Calculated properties

In–P oxidation by Cl2(aq) in InP modeled as the In(OH)2(H2O)-PH2 cluster, extra explicit H2O: 3, etchant: 1 mol/L, reaction type: multistep oxidation by LC-ωPBE-D3(BJ)/SMD//B3LYP-D4 (remark: this method missed its lab check; no saddle was found, so a constrained structure stands in for it; includes the metal's uptake of water; the metal may hold too few waters) -> Gibbs energy of the first transition state relative to the separated reactants (P-Cl forms and Cl-Cl breaks, 25 °C) -8.0 kJ/mol
product complex (PC) for Ta(CH3O)5 + HCl → Ta(CH3O)4Cl + CH3OH (protolysis, gas phase), 2S+1 = 1 by ωB97M-V//ωB97X-D3(BJ) (remark: not checked against measurements) -> enthalpy at 298 K relative to the separated reactants -100.1 kJ/mol
AlN (aluminium nitride) [P6_3mc], H interstitial at the c-screw threading dislocation, pure screw, b = [0001] along its own line, minimum-energy core found, single defect in a cell 10.0 Å long along the line by HSE06 on r2SCAN geometries (remark: not checked against measurements) -> most stable charge state (at the core, Fermi level at mid-gap) 1 e, most stable charge state (in the bulk, Fermi level at mid-gap) 1 e, transition level above the bulk valence band (+1/-1, at the core) 3.18 eV, transition level above the bulk valence band (+1/-1, in the bulk) 3.23 eV
4H-carborundum [P6_3mc], Ta_C defect, RTA solution at 300 K, 4H lattice with 1·10²⁰ cm⁻³ Ta_C(k) centers, off-site geometry, q = +2, 1 unpaired electron each, ignoring phonon scattering by electrons and holes by PBEsol (partly with r2SCAN force constants) + T-matrix and Boltzmann transport (remark: the same calculation in r2SCAN missed its lab check on dopants that give free carriers; the defect's scattering is probably a little low; leaves out scattering by the defect's spin or reorientation; from a small supercell, whose images affect the defect strongly) -> phonon frequency (below which 50% of the heat is carried) 2.0 THz, phonon mean free path (below which 50% of the heat is carried) 530 nm
oxygen vacancy (V_O) in the vicinity of the Al2O3/Ge(001) interface, within the amorphous Al2O3 layer, 0.4 Å from its boundary with the upper (001) face of Ge (interface 1), 1 Al and 2 Ge in the site's first coordination shell by HISS (remark: one site in one model; shallow levels aren't counted) -> stable charge across the gap of Ge 0.00 e
adsorbate-free Cu (111) facet, I atom (bonded to 3 Cu of the surface; one of 3 alike) of reacted GaI3 (split into GaI (on Cu) and 2 × I (on Cu)), adsorption density 1.14 nm⁻² by r2SCAN ΔSCF on r2SCAN+rVV10 geometries (remark: not checked against measurements; other products may be lower) -> core-level I 3d5/2 binding-energy shift (relative to I bonded to Ga in gaseous GaI3, after adding the adsorbate-free surface's work function) -2.27 eV, initial-state part of the I 3d5/2 shift (relative to I bonded to Ga in gaseous GaI3, after adding the adsorbate-free surface's work function) 0.32 eV, final-state (screening) part of the I 3d5/2 shift (relative to I bonded to Ga in gaseous GaI3, after adding the adsorbate-free surface's work function) -2.59 eV
wet-etch reaction in which aqueous OH⁻ breaks the Si-Si bond of silicon modeled as a Si(SiH3)F2-SiH3 cluster, explicit solvation +1 H₂O, etchant 1 mol·L⁻¹, associative alternative to the lowest path located by DLPNO-CCSD(T)/CBS//B3LYP-D4 plus ωB97M-V/SMD solvation (remark: this method missed its lab check; rough, as a constrained structure stands in for a saddle; with so few waters the barrier may be far off) -> Gibbs energy barrier at 25 °C (largest rise from the reactants or any minimum reached first) 44.0 kJ/mol
LaCl3 surface with (10-10) orientation, reaction La* + 3 Cl* + 3 HI(g) → La vacancy + LaI3(g) + 3 HCl(g) at a top La atom (originally bonded to 8 Cl), surface unit cell of 1.96 nm² by rev-vdW-DF2//r2SCAN+rVV10 (remark: r2SCAN+rVV10 missed its lab check on which materials etch) -> overall reaction energy per atom removed 4.70 eV
hydroxylated α-Al2O3(0001) slab bearing 15.3 bridging OH per square nanometer of surface, band of the rock of CH2 bonded to C and Si (mixed with the Si-C stretch of CH2 bonded to C and Si; the lower in wavenumber of 2 such; one mode per cell) at the reacting site after the step O-H* + Si(nPr)Cl3 → O-Si(nPr)Cl2* + HCl, 1.4 nm² supercell by r2SCAN+rVV10 (remark: such values missed their lab check in r2SCAN+rVV10; the product may have lower forms) -> harmonic wavenumber 745 cm-1
ZB gallium monoarsenide, Cu_Ga defect, spin-polarized, total moment 2 μB at charge state 0 and 1 μB at charge state -1 by DFT-HSE06 (remark: such values missed their lab check) -> emission width at 0 K (electron capture at charge 0) 0.09 eV, emission width at 0 K (hole capture at charge -1) 0.08 eV
HCHO adsorbed on Ru(0001) precovered with 1.3 PhEt per nm², 1.59 nm² cell, PhEt: ethylbenzene by rev-vdW-DF2 (remark: this method missed its lab check on clean surfaces; the clean surface's cell may differ in width) -> change in adsorption energy from the clean surface (positive if weaker) -0.10 eV
isolated slab with 6 metal-atom layers built from bulk ferroelectric Pca21 Hf0.5Zr0.5O2 in the (100) orientation, P ∥ c, alternating Hf/Zr planes, 1×2 supercell, unpassivated, 2 Lu_Hf + 1 V_O per 51 Å² cell, dopants in the subsurface cation layer of the face with the lower pre-doping vacuum level by PBEsol on r2SCAN+rVV10 geometries (remark: not checked against measurements; the doped film is only metastable) -> solution energy (taking up bixbyite Lu2O3 and giving off monoclinic HfO2) 0.312 eV per Lu, change on doping in the vacuum-level step (face with the higher vacuum level before doping minus face with the lower vacuum level before doping) -0.48 eV
Pca2₁ HfO2 with 6.25% Tm on cation sites, compensated by vacancies on 1.56% of O sites, fully relaxed, one Hf30Tm2O63 SQS, lowest unconstrained polarization switching pathway found for 32 f.u. by r2SCAN+rVV10 (remark: not checked against measurements) -> switching barrier 52.4 meV per formula unit
GaP (gallium monophosphide) [F-43m], recoil event initiated on the phosphorus sublattice, individual trajectory, 144-atom cell, T = 0 K, struck atom bound to 4 Ga atoms and given 11.9 eV of kinetic energy, directed about 3° from [111] and 68° from the direction of a bonding partner, Ga atom 4.0 Å forward along the recoil axis at a lateral offset of 2.0 Å by r2SCAN molecular dynamics -> kinetic energy of the struck atom (at 3.93 fs) 11.36 eV, kinetic energy of the struck atom (at 5.27 fs) 11.04 eV, kinetic energy of the struck atom (at 8 fs) 10.32 eV, kinetic energy of the struck atom (at 12.29 fs) 9.31 eV, kinetic energy of the struck atom (at 18.35 fs) 8.03 eV, kinetic energy of the struck atom (at 26.82 fs) 5.49 eV
Pca2₁ ZrO2 with 6.25% La on cation sites, compensated by vacancies on 1.56% of O sites, epitaxially strained to the (001) plane of the polar phase at +2% biaxial strain, in its own lowest-energy orientation, single Zr30La2O63 SQS by r2SCAN+rVV10 -> volume per cation site 35.28 Å³, mean in-plane stress (positive if tensile) 5.0 GPa
a-HfO2/ML-WSe2, Se vacancy (charge 0; 1.6 Å into the monolayer WSe2 from the interface; nearest its centre are W at 2.4 Å, W at 2.4 Å and W at 2.5 Å) in a stack by PBEsol on HSE06+D3(BJ) geometries (remark: atoms' shifts narrowly missed their lab check; one small model of the interface) -> initial-state W 4f binding-energy shift caused by the defect (mean over 2 atoms 2.4 Å from the defect's centre) 0.06 eV, initial-state W 4f binding-energy shift caused by the defect (one atom 2.5 Å from the defect's centre) 0.05 eV, initial-state O 1s binding-energy shift caused by the defect (one atom 3.0 Å from the defect's centre) -0.05 eV, initial-state Se 3d binding-energy shift caused by the defect (mean over 2 atoms 3.1 Å from the defect's centre) 0.01 eV, initial-state Se 3d binding-energy shift caused by the defect (mean over 3 atoms 3.2 Å from the defect's centre) -0.01 eV, initial-state Se 3d binding-energy shift caused by the defect (one atom 3.3 Å from the defect's centre) 0.00 eV
elementary step SiN(C(CH3)(NCH3))(CH3)* → Si* + Me-amd* over Co(0001), Me-amd: N,N'-dimethylacetamidinate by harmonic transition-state theory on r2SCAN+rVV10//rev-vdW-DF2 (remark: the same calculation in rev-vdW-DF2 missed its lab check on barriers) -> log10 of the forward rate constant in s⁻¹ (200 °C) 6.7, log10 of the forward rate constant in s⁻¹ (300 °C) 7.7, log10 of the forward rate constant in s⁻¹ (400 °C) 8.4, log10 of the backward rate constant in s⁻¹ (300 °C, per site at unit coverages) 10.0
Ir(100) + 0.9 Cl/nm² (adsorbed on the bare surface), reaction 1/2 Cl2(g) → Cl(surface), surface unit cell of 1.18 nm² by RPBE//r2SCAN+rVV10 (remark: r2SCAN+rVV10 missed its lab check) -> mean reaction energy (from zero up to this coverage) -1.62 eV
Ge(110) with a monolayer of H (one on each outermost Ge atom), etch step (*Ge)(*GeH)2GeH + HF(g) + H2O(g) → (*GeH)2GeHF + *GeH + H2O(g) (HF breaking the Ge-Ge back bond, with H2O as the proton's relay), 1.36 nm² supercell by r2SCAN+rVV10 -> change in the cell's outward dipole (after the step, with any gaseous product gone, from the surface before the step) -0.10 e Å
NF3 adsorbed on GaN(0001), with NH2 on three in four of the top Ga atoms and NH3 on the rest, coverage 0.95 per nm², intact by r2SCAN+rVV10 (remark: the slab has an unscreened polarization field) -> shortest nonbonded distance from adsorbate N to surface H 2.74 Å, largest change in F-N bond length on adsorption 0.009 Å
monolayer MoS2, with one top S in 16 missing, reaction TiCl4 → TiCl3* + Cl* (dissociative adsorption), 1.40 nm² cell by r2SCAN+rVV10 (remark: this method missed its lab check on barriers; a spin crossing wasn't calculated; its electronic state is in doubt; the saddle may be that of another motion) -> reverse barrier 0.16 eV
exchange reaction InF3(g) + Ga(CH3)3(g) → In(CH3)F2(g) + Ga(CH3)2F(g) by ωB97X-D3(BJ) -> reaction entropy at 298 K and 1 bar 19.7 J/(mol K), zero-point contribution to the reaction enthalpy 2.6 kJ/mol
polar Pca2₁ phase of HfO2 with 3.12 cat.% La and 3.12 cat.% P, stress-free, one Hf30LaPO64 SQS, homogeneous ferroelectric reversal along the tetragonal-mediated path by DFT-r2SCAN (remark: not checked against measurements; the tetragonal structure is distorted) -> switching barrier 36.0 meV per formula unit, energy of the reversed state relative to the start, with the dopants left in place -13.1 meV per formula unit, spontaneous polarization (half the charge switched along c) 44.4 μC/cm²
HCO adsorbed on Rh(211) precovered with 1.7 hfac per nm², 1.78 nm² cell, hfac: hexafluoroacetylacetonate by rev-vdW-DF2 (remark: the layer has a lower arrangement that the search missed; the search may have missed a lower arrangement of the layer) -> net Bader charge on the adsorbate -0.19 e, work function change on adsorption -0.05 eV, highest harmonic wavenumber of the adsorbate 2851 cm-1